Simulation summary

Mg6InSn [#123], Tl_In center, sublattice concentration 1/8
functional: TM
remark: doubtful
electronic DOS in a window of about ±0.4 eV centered on the Fermi energy: 0.437 states/eV per atom

Ba5Mg4In4 [C2/m]
functional: HSE06 hybrid DFT
electronic DOS in a window of about ±0.4 eV centered on the Fermi energy: 0.704 states/eV per atom

B2 VRu
functional: r²SCAN+D3(BJ)-ATM
electronic DOS in a window of about ±0.4 eV centered on the Fermi energy: 1.531 states/eV per atom

rocksalt NbC, W_Nb center, sublattice concentration 1/16
functional: AM05
electronic DOS in a window of about ±0.4 eV centered on the Fermi energy: 0.377 states/eV per atom

YRh4Ga6 [#187], Pt_Rh center (9-fold site), sublattice concentration 1/12
functional: SCAN+rVV10
electronic DOS in a window of about ±0.4 eV centered on the Fermi energy: 0.361 states/eV per atom

Cu2Te [#12], neutral V_Te center, 24 atoms per supercell
functional: mBEEF
electronic DOS in a window of about ±0.4 eV centered on the Fermi energy: 0.274 states/eV per atom

BaPdGa [P63/mmc], Sr substituting for Ba, 25% Sr
functional: vdW-DF2
electronic DOS in a window of about ±0.4 eV centered on the Fermi energy: 0.796 states/eV per atom

HfCo8 [#139], Ni_Co center (next to 10 Co and 2 Hf), sublattice concentration 1/24
functional: DFT (PBEsol)
electronic DOS in a window of about ±0.4 eV centered on the Fermi energy: 1.093 states/eV per atom
spin polarization ratio near the Fermi energy: -57.66 %
net magnetic moment of the simulation cell (spin only): 31.73 μB
largest single-site spin moment (m_max): 1.493 μB

TiAl5 [#12], Ga_Al center (site 1 of 3), sublattice concentration 1/30
functional: HSE06 hybrid DFT
electronic DOS in a window of about ±0.4 eV centered on the Fermi energy: 0.473 states/eV per atom

Y10In3Te3 [#189], neutral Te_Y center (next to 3 In, 2 Te and 10 Y), 32 atoms per supercell
functional: r²SCAN+D3(BJ)-ATM
electronic DOS in a window of about ±0.4 eV centered on the Fermi energy: 0.761 states/eV per atom

Nb5Te4 [I4/m], Ta substituting for Nb (12-fold site), 1 in 15
functional: optPBE-vdW
electronic DOS in a window of about ±0.4 eV centered on the Fermi energy: 0.659 states/eV per atom

La2Rh4AgAs3 [#115]
functional: HSE06 hybrid DFT
electronic DOS in a window of about ±0.4 eV centered on the Fermi energy: 0.353 states/eV per atom

HfTi2N4 [#63], neutral He_i center, 42 atoms per supercell
functional: HSE06 hybrid DFT
electronic DOS in a window of about ±0.4 eV centered on the Fermi energy: 0.029 states/eV per atom

Ta2W3C5 [#38]
functional: r2SCAN meta-GGA
electronic DOS in a window of about ±0.4 eV centered on the Fermi energy: 0.482 states/eV per atom

Zr3S [#63]
functional: DFT (PBEsol)
electronic DOS in a window of about ±0.4 eV centered on the Fermi energy: 0.742 states/eV per atom

IrWO5 [#38], N_O center (next to 2 W), N doping level: 10%
functional: r²SCAN+D3(BJ)
electronic DOS in a window of about ±0.4 eV centered on the Fermi energy: 0.192 states/eV per atom

TaNbC2 [R-3m]
functional: LAK
electronic DOS in a window of about ±0.4 eV centered on the Fermi energy: 0.322 states/eV per atom

Hf2ZrNbS8 [#156]
functional: r²SCAN+D3(BJ)-ATM
electronic DOS in a window of about ±0.4 eV centered on the Fermi energy: 0.207 states/eV per atom

Ba2PtCu [#160], Rb_Ba center (site 1 of 2), sublattice concentration 1/14
functional: r2SCAN meta-GGA
electronic DOS in a window of about ±0.4 eV centered on the Fermi energy: 0.667 states/eV per atom

Ta2W3S9Se [R3m], neutral W vacancy (site 1 of 3), 45-atom cell
functional: optB88-vdW
electronic DOS in a window of about ±0.4 eV centered on the Fermi energy: 0.386 states/eV per atom

ScAuZnIn [#216], Ga_Zn center, sublattice concentration 1/8
functional: r²SCAN+SOC
electronic DOS in a window of about ±0.4 eV centered on the Fermi energy: 0.337 states/eV per atom

Hf3AlN [Cmcm], Se substituting for N, 1 in 6
functional: HSE06 hybrid DFT
electronic DOS in a window of about ±0.4 eV centered on the Fermi energy: 0.355 states/eV per atom

La2Rh4AlGe3 [#115], neutral V_Al center, 40 atoms per supercell
functional: HSE06 hybrid DFT
electronic DOS in a window of about ±0.4 eV centered on the Fermi energy: 0.487 states/eV per atom

Ta3V8Au [#156], neutral v_Ta center (next to 1 Au, 3 Ta and 12 V), 36 atoms per supercell
functional: DFT (PBEsol)
electronic DOS in a window of about ±0.4 eV centered on the Fermi energy: 1.094 states/eV per atom

MgRh4Ge6 [#121]
functional: DFT (PBEsol)
electronic DOS in a window of about ±0.4 eV centered on the Fermi energy: 0.235 states/eV per atom

Y2NbIr3 [P63/mmc], Gd substituting for Y, 1 in 12
functional: r2SCAN meta-GGA
electronic DOS in a window of about ±0.4 eV centered on the Fermi energy: 0.633 states/eV per atom
spin polarization ratio near the Fermi energy: 0.24 %
net magnetic moment of the simulation cell (spin only): 7.143 μB
largest single-site spin moment (m_max): 6.831 μB

Sr2AgCu3P4 [#21]
functional: DFT (PBEsol)
electronic DOS in a window of about ±0.4 eV centered on the Fermi energy: 0.334 states/eV per atom

Mg3Si2 [#127], Al_Si center, sublattice concentration 1/16
functional: HSE12s
electronic DOS in a window of about ±0.4 eV centered on the Fermi energy: 0.235 states/eV per atom

1T-NbTe2, Bi_Nb center, Bi doping level: 25%
functional: rSCAN
electronic DOS in a window of about ±0.4 eV centered on the Fermi energy: 0.549 states/eV per atom

Zr2Ta2WC5 [C2/m], neutral Zr vacancy, 30-atom cell
functional: vdW-DF3-opt1
electronic DOS in a window of about ±0.4 eV centered on the Fermi energy: 0.274 states/eV per atom

VHf2S6 [#162]
functional: r2SCAN meta-GGA
electronic DOS in a window of about ±0.4 eV centered on the Fermi energy: 0.343 states/eV per atom
spin polarization ratio near the Fermi energy: 82.43 %
largest single-site spin moment (m_max): 1.199 μB

Mg2LaPd [Cmcm], Pb substituting for Mg, 1 in 12
functional: sX-LDA
electronic DOS in a window of about ±0.4 eV centered on the Fermi energy: 0.500 states/eV per atom